According to GGA-PBEsol, triclinic Rb₂LuGaBr₅Cl (P1) has a mean distance from Cl to its 2 nearest neighbours of 2.750 Å.